{"formula": "a-InGaZnO (In:Ga:Zn = 4:2:3)", "case": "O atom (bonded to 3 In and 1 Zn; 3.06 Å from the defect) at an O vacancy holding one H (charge -1; as H on metal; the missing O was bonded to 2 In and 2 Ga; nearest metals In at 1.5 Å, Zn at 1.7 Å, In at 2.3 Å, Ga at 2.8 Å and Ga at 3.7 Å)", "xc": "HSE06 on r²SCAN geometries", "remark": "such values missed their lab check; a learned potential made the glass; metals trap two of the electrons, and in HSE06 such forms are almost never as stable as charge +1", "C_Q (e²qQ/h) of ¹⁷O [MHz]": 2.12}
{"formula": "amorphous In-Ga-Zn oxide (In:Ga:Zn = 2:1:2)", "case": "O atom (bonded to 2 Ga and 1 Zn; 3.35 Å from the defect) at an O vacancy (charge +2; the missing O was bonded to 1 Ga and 3 Zn; nearest metals Ga at 1.8 Å, Zn at 2.0 Å, Zn at 2.2 Å, Zn at 2.7 Å and In at 3.6 Å)", "xc": "r2SCAN meta-GGA", "remark": "such values missed their lab check; a learned potential made the glass", "C_Q (e²qQ/h) of ¹⁷O [MHz]": -2.17, "EFG tensor asymmetry": 0.75}
{"formula": "amorphous InGaZnO4 (a-InGaZnO4)", "case": "O atom (bonded to 1 In, 2 Ga and 1 Zn; 2.65 Å from the defect) at an O vacancy holding two H (charge +2; as one H on metal and a hydroxyl; the missing O was bonded to 3 In and 1 Zn; nearest metals Zn at 1.7 Å, In at 2.2 Å, In at 2.3 Å, In at 2.5 Å and Zn at 3.0 Å)", "xc": "r2SCAN meta-GGA", "remark": "such values missed their lab check; a learned potential made the glass", "C_Q (e²qQ/h) of ¹⁷O [MHz]": 1.33, "EFG tensor asymmetry": 0.41}
{"formula": "amorphous Ga2O3 (a-Ga2O3)", "case": "O atom (bonded to 3 Ga; 3.33 Å from the defect) at an O vacancy holding one H (charge -1; as H on metal; the missing O was bonded to 3 Ga; nearest metals Ga at 1.8 Å, Ga at 1.9 Å, Ga at 2.4 Å, Ga at 3.3 Å and Ga at 3.6 Å)", "xc": "r2SCAN meta-GGA", "remark": "such values missed their lab check; a learned potential made the glass; metals trap two of the electrons, and in HSE06 such forms are almost never as stable as charge +1", "C_Q (e²qQ/h) of ¹⁷O [MHz]": 6.07, "EFG tensor asymmetry": 0.78}
{"formula": "a-InGaZnO (In:Ga:Zn = 4:1:1)", "case": "O atom (of a hydroxyl; neighbours Zn at 2.05 Å (which has 4 O), In at 2.16 Å (6 O), In at 2.16 Å (6 O); H at 1.015 Å; 1.01 Å from the defect) at interstitial H (charge +1; as a hydroxyl; nearest metals Zn at 2.2 Å, Zn at 2.3 Å, In at 2.7 Å, In at 2.7 Å and In at 2.8 Å)", "xc": "LAK on r²SCAN geometries", "remark": "such values missed their lab check; a learned potential made the glass; includes a lasting rearrangement of the glass", "C_Q (e²qQ/h) of ¹⁷O [MHz]": -4.08, "EFG tensor asymmetry": 0.24}
{"formula": "a-In-Ga-O (cation ratio In:Ga = 1:2)", "case": "O atom (bonded to 2 In and 2 Ga; 3.67 Å from the defect) at interstitial H (charge -1; as a hydroxyl; nearest metals In at 2.6 Å, In at 2.7 Å, Ga at 2.9 Å, Ga at 3.0 Å and Ga at 3.2 Å)", "xc": "r2SCAN meta-GGA", "remark": "such values missed their lab check; a learned potential made the glass; metals trap two of the electrons, and in HSE06 such forms are almost never as stable as charge +1; includes a lasting rearrangement of the glass", "C_Q (e²qQ/h) of ¹⁷O [MHz]": -1.56, "EFG tensor asymmetry": 0.39}
{"formula": "a-In-Zn-O (cation ratio In:Zn = 1:5)", "case": "O atom (bonded to 1 In and 3 Zn; 2.81 Å from the defect) (the higher in coupling of 2 such) at an O vacancy holding one H (charge -1; as H on metal; the missing O was bonded to 1 In and 3 Zn; nearest metals Zn at 1.8 Å, Zn at 2.2 Å, In at 2.3 Å, Zn at 2.5 Å and Zn at 3.1 Å)", "xc": "HSE06 on r²SCAN geometries", "remark": "such values missed their lab check; a learned potential made the glass; it may ionize in a larger cell; metals trap two of the electrons, and in HSE06 such forms are almost never as stable as charge +1", "C_Q (e²qQ/h) of ¹⁷O [MHz]": -1.57}
{"formula": "amorphous In-Ga-Zn oxide (In:Ga:Zn = 1:1:2)", "case": "O atom (bonded to 2 Ga and 1 Zn; 2.65 Å from the defect) at an O vacancy holding one H (charge -1; as H on metal; the missing O was bonded to 2 Ga and 1 Zn; nearest metals In at 1.8 Å, Zn at 2.1 Å, Ga at 2.7 Å, In at 3.0 Å and Ga at 3.1 Å)", "xc": "LAK on r²SCAN geometries", "remark": "such values missed their lab check; a learned potential made the glass; it may ionize in a larger cell; metals trap two of the electrons, and in HSE06 such forms are almost never as stable as charge +1", "C_Q (e²qQ/h) of ¹⁷O [MHz]": -3.47}